Computed values

We ran r2SCAN+rVV10 on Cu2BrCl3 [C2/m] and found that its electron m* (∥ b) is 0.89 mₑ and its effective electron mass at 7° to the c direction is 33 mₑ. We ran DFT (r2SCAN) on MoN2 [P63/mmc] and found that its electron mass m* in the basal (ab) plane is 1.4 mₑ and its electron effective mass along c is 0.97 mₑ. When WMo3Te2Se6 [P-6m2] is calculated with r2SCAN+rVV10, the electron mass m* in the basal (ab) plane is 0.52 mₑ. We ran DFT (r2SCAN) on Ca4YO(BO3)3 [Cm] and found that its effective electron mass at 6° to the c direction is 0.47 mₑ, its electron m* (∥ b) is 0.77 mₑ and its me* at 6° from the (100) plane normal is 1.2 mₑ. When H2SeO4 [P212121] is calculated with r2SCAN+rVV10, the electron effective mass along a is 0.60 mₑ, the electron m* (∥ b) is 0.60 mₑ and the electron effective mass along c is 0.70 mₑ. When ScCuSe2 [P21/c] is calculated with DFT (r2SCAN), the electron m* (∥ b) is 0.62 mₑ, the electron effective mass me* at 19° from the (001) normal is 1.2 mₑ and the effective electron mass at 19° to the a direction is 2.1 mₑ. We ran r2SCAN+rVV10 on YKGeCl6 [P-31c] and found that its electron mass m* in the basal (ab) plane is 4.8 mₑ and its electron effective mass along c is 17 mₑ. When C18H10S2 [P21/c] is calculated with r2SCAN+rVV10, the electron m* (∥ b) is 2.1 mₑ and the conduction-band effective mass at 13° from [101] is 43 mₑ. When Mn3FeCr2(PO4)6 [P1] is calculated with r2SCAN+U, the effective mass of electrons in the [11−1] direction is 1.0 mₑ, the conduction-band effective mass at 2° from [1−11] is 4.2 mₑ and the conduction-band effective mass at 2° from [1−1−1] is 49 mₑ. When ZrS2 [R-3m] is calculated with r2SCAN+rVV10, the electron mass m* in the basal (ab) plane is 0.46 mₑ and the electron effective mass along c is 0.78 mₑ. We ran r2SCAN+rVV10 on C6H8Cl2N2Pt [P2/c] and found that its me* at 4° from the (100) plane normal is 0.76 mₑ, its electron m* (∥ b) is 4.8 mₑ and its effective electron mass at 4° to the c direction is 6.5 mₑ. We ran DFT (r2SCAN) on Mg2NaKP2 [P4mm] and found that its electron mass m* in the basal (ab) plane is 0.24 mₑ and its electron effective mass along c is 0.39 mₑ. We ran r2SCAN+rVV10 on C29H35NO6 [P1] and found that its effective electron mass at 12° to the c direction is 13 mₑ, its me* at 13° from the (100) plane normal is 17 mₑ and its electron effective mass at 23° from the normal to the ac plane is 38 mₑ. We ran DFT (r2SCAN) on CmP5 [P21/m] and found that its conduction-band effective mass at 11° from [101] is 0.50 mₑ, its conduction-band effective mass at 7° from [10−1] is 0.73 mₑ and its electron m* (∥ b) is 1.1 mₑ. We ran r2SCAN+U on NbUO5 [P2221] and found that its electron effective mass along c is 1.2 mₑ, its electron m* (∥ b) is 1.6 mₑ and its electron effective mass along a is 25 mₑ. When RhCu2Sr3O9 [P-3m1] is calculated with DFT (r2SCAN), the electron mass m* in the basal (ab) plane is 0.31 mₑ and the electron effective mass along c is 1.8 mₑ. We ran r2SCAN+rVV10 on C18H20N4O8 [P-1] and found that its electron effective mass along a is 1.1 mₑ. When FeK3O4 [Pnma] is calculated with r2SCAN+U, the electron m* (∥ b) is 7.1 mₑ and the electron effective mass along c is 46 mₑ. When GaNaCl2F2 [Cmcm] is calculated with DFT (r2SCAN), the electron effective mass along a is 0.48 mₑ, the electron m* (∥ b) is 0.55 mₑ and the electron effective mass along c is 0.81 mₑ. We ran r2SCAN+rVV10 on SnGeCl4 [C2/m] and found that its electron m* (∥ b) is 0.41 mₑ and its electron effective mass along c is 0.45 mₑ. When SnScAgSe3 [Cmcm] is calculated with DFT (r2SCAN), the electron m* (∥ b) is 0.54 mₑ, the electron effective mass along c is 0.64 mₑ and the electron effective mass along a is 0.69 mₑ. When NiGdB5O10 [P21/c] is calculated with r2SCAN+U, the electron m* (∥ b) is 40 mₑ and the effective electron mass at 17° to the a direction is 41 mₑ. We ran r2SCAN+rVV10 on LuCl3 [R-3] and found that its electron mass m* in the basal (ab) plane is 1.3 mₑ and its electron effective mass along c is 8.9 mₑ. We ran r2SCAN+rVV10 on LaCsTe2 [P63/mmc] and found that its electron mass m* in the basal (ab) plane is 0.58 mₑ and its electron effective mass along c is 0.61 mₑ.